compound  space group  theory  result
CoMnBr4  C2/m  r2SCAN+U+rVV10  avg. Bader charge (Co) 1.14 e; avg. Bader charge (Mn) 1.35 e; avg. Bader charge (Br) -0.62 e
K2Tl2Te2S  C2/m  r2SCAN+rVV10  avg. Bader charge (K) 0.82 e; avg. Bader charge (Tl) 0.44 e; avg. Bader charge (Te) -0.77 e; avg. Bader charge (S) -0.97 e
FrMoCl6  C2/c  r2SCAN+U+rVV10  avg. Bader charge (Fr) 0.90 e; avg. Bader charge (Mo) 2.18 e; avg. Bader charge (Cl) -0.51 e
V3W3Cr  P-1  DFT (r2SCAN)  avg. Bader charge (V) 0.56 e; avg. Bader charge (W) -0.56 e; avg. Bader charge (Cr) 0.02 e
La6AlSe5  C2/m  r2SCAN+rVV10  avg. Bader charge (La) 1.50 e; avg. Bader charge (Al) -1.66 e; avg. Bader charge (Se) -1.47 e
Sr3Pd2O5  Immm  DFT (r2SCAN)  avg. Bader charge (Sr) 1.57 e; avg. Bader charge (Pd) 0.75 e; avg. Bader charge (O) -1.24 e
Mg2In3TiS8  R-3m  DFT (r2SCAN)  avg. Bader charge (Mg) 1.68 e; avg. Bader charge (In) 1.47 e; avg. Bader charge (Ti) 1.77 e; avg. Bader charge (S) -1.19 e
Ba2Ag7Zn  P-4m2  DFT (r2SCAN)  avg. Bader charge (Ba) 1.32 e; avg. Bader charge (Ag) -0.38 e; avg. Bader charge (Zn) 0.01 e
YPt2Al3  C2/m  DFT (r2SCAN)  avg. Bader charge (Y) 1.81 e; avg. Bader charge (Pt) -3.54 e; avg. Bader charge (Al) 1.76 e
orthorhombic SRO  -  DFT (r2SCAN)  avg. Bader charge (Sr) 1.63 e; avg. Bader charge (Ru) 1.84 e; avg. Bader charge (O) -1.16 e
NaBiCoF6  P-31c  r2SCAN+U  avg. Bader charge (Na) 0.90 e; avg. Bader charge (Bi) 2.28 e; avg. Bader charge (Co) 1.55 e; avg. Bader charge (F) -0.79 e
TiIrZn2  P21/m  DFT (r2SCAN)  avg. Bader charge (Ti) 1.48 e; avg. Bader charge (Ir) -1.52 e; avg. Bader charge (Zn) 0.02 e